amorphous SiO₂ film surface with an areal OH density of 4.1/nm², reaction O-H* + MoF6 → O-MoF5* + HF at a full inhibitor layer of ethanol (bound by EtOH + OH* → C2H5O* + H2O; 3.4 per nm²), less one molecule per cell,, slab cell with a surface area of 1.45 nm²
functional: r2SCAN+rVV10
remark: one patch of a glass that a learned potential made; the slab has a lower form
reacting H-F distance at the transition state: 1.29 Å
reacting Mo-O distance at the transition state: 2.01 Å
reacting O-H distance at the transition state (shortest of 3): 1.03 Å
reacting O-H distance at the transition state (longest of 3): 1.46 Å
reacting Mo-F distance at the transition state: 2.08 Å

amorphous Al₂O₃ film surface with an areal OH density of 7.2/nm², reaction O-H* + MoF6 → O-MoF5* + HF at a full inhibitor layer of bis(dimethylamino)dimethylsilane (bound by SiMe2(NMe2)2 + H* → SiC4H12N* + C2H7N; 1.8 per nm²), less one molecule per cell,, slab cell with a surface area of 1.11 nm²
functional: r2SCAN+rVV10
remark: one patch of a glass that a learned potential made; the slab has a lower form
reacting H-F distance at the transition state: 1.24 Å
reacting Mo-O distance at the transition state: 1.92 Å
reacting O-H distance at the transition state: 1.12 Å
reacting Mo-F distance at the transition state: 2.62 Å